Simulation summary

Within PBEsol+DMFT, the (100) surface plane of Fe3Al4 [No. 139] (5.9 Å film) is found to have a max. long-lived d moment (PM state) of 2.156 Bohr magnetons and a largest instantaneous d-electron local moment of 2.500 Bohr magnetons.
Ti substituting for Co in Mn2CoGa [F-43m] (1 in 8) was studied in PBEsol+DMFT, where its max. long-lived d moment (PM state) equals 3.293 Bohr magnetons and its largest instantaneous d-electron local moment equals 3.514 Bohr magnetons.
The (010) surface plane of Li3SbNi2O6 [No. 12] (13.4 Å film) was studied in PBEsol+DMFT, where its max. long-lived d moment (PM state) equals 1.883 Bohr magnetons and its largest instantaneous d-electron local moment equals 1.915 Bohr magnetons.
YMn3Al4O12 [No. 204] was studied in PBEsol+DMFT (remark: not the ground state), where its max. long-lived d moment (PM state) equals 3.955 Bohr magnetons and its largest instantaneous d-electron local moment equals 4.032 Bohr magnetons.
The (010) surface plane of FeBi2F8 [No. 12] (7.3 Å film) was studied in PBEsol+DMFT, where its max. long-lived d moment (PM state) equals 3.922 Bohr magnetons and its largest instantaneous d-electron local moment equals 3.932 Bohr magnetons.
Within PBEsol+DMFT, an ultrathin sheet of VSnS4 [No. 13] (1 layer) is found to have a max. long-lived d moment (PM state) of 0.866 Bohr magnetons, a largest instantaneous d-electron local moment of 1.903 Bohr magnetons and a quasi-particle mass in units of the bare band mass of 1.898.
Within PBEsol+DMFT, the (110) surface plane of LaNb2O6 [No. 12] (7.3 Å film) is found to have a max. long-lived d moment (PM state) of 0.041 Bohr magnetons and a largest instantaneous d-electron local moment of 1.409 Bohr magnetons.
Fe5Ni4 [I4/mmm] was studied in PBEsol+DMFT, where its max. long-lived d moment (PM state) equals 2.097 Bohr magnetons and its largest instantaneous d-electron local moment equals 2.526 Bohr magnetons.
Within PBEsol+DMFT, a substitutional N impurity at the O site (N(O)) in BaSrHfNbO6 [No. 216] (1 in 24) is found to have a max. long-lived d moment (PM state) of 0.436 Bohr magnetons and a largest instantaneous d-electron local moment of 1.476 Bohr magnetons.
Within PBEsol+DMFT, the (100) surface plane of BaFeRhP2 [No. 119] (7.7 Å film) is found to have a max. long-lived d moment (PM state) of 1.828 Bohr magnetons and a largest instantaneous d-electron local moment of 2.252 Bohr magnetons.
Ni [No. 225] was studied in PBEsol+DMFT, where its max. long-lived d moment (PM state) equals 0.311 Bohr magnetons and its largest instantaneous d-electron local moment equals 1.038 Bohr magnetons.
Within PBEsol+DMFT, the (110) surface of Heusler ZrNi2Ga [Fm-3m] (4.3 Å film) is found to have a max. long-lived d moment (PM state) of 0.055 Bohr magnetons, a largest instantaneous d-electron local moment of 1.019 Bohr magnetons and a quasi-particle mass in units of the bare band mass of 1.105.